Simulation summary

A Hf atom (in C8H20HfN2; bonded to 2 N, and to 4 O of the surface) of the adsorbed product of the step O-H* + O-Hf(NEt2)3* → (O)2Hf(NEt2)2* + HNEt2 (earlier: Hf(NEt2)4 binds at O-H and loses NEt2 as HNEt2) on hydroxylated monoclinic HfO2(-111), with 2.3 terminal OH and 2.3 bridging OH per nm² (coverage 0.76 per nm²) was studied in r2SCAN ΔSCF on r2SCAN+rVV10 geometries (remark: its lab check passed, but had no case like this; the product may have lower forms; less sure for a transition metal in a compound), where its binding energy offset of the hafnium 4f7/2 photoemission peak from the substrate's own peak equals -0.99 eV, its initial-state contribution to the Hf 4f7/2 core-level shift relative to the substrate peak equals -1.02 eV and its ΔBE_final(Hf 4f7/2) vs. substrate peak equals 0.03 eV.